Computed values

When the indium arsenide (100) [F-43m]/YCuO<sub>2</sub>(11-22) [P6<sub>3</sub>/mmc] heterojunction is calculated with r²SCAN+rVV10 with HSE06 band edges, the valence offset (film less substrate) is 1.03 eV and the conduction offset (film less substrate) is -2.61 eV.
When the silicon(001)–scandium monosilicide interface, with Bi segregation is calculated with r2SCAN, the interface energy is 1.20 J/m².
We ran r2SCAN on Ti(0001)/4H-SiC(0001) contact with B substituted for Si at the interface (3.05×10¹⁴/cm²) (remark: a lone dopant may differ; an idealized interface; this method failed its lab check on Si and Ge) and found that its shift of the electron barrier (doped less clean) is 0.06 eV.
We ran r²SCAN+rVV10 on copper(111) on a lithium metasilicate-type lithium metasilicate (100) substrate and found that its spacing is 2.38 Å.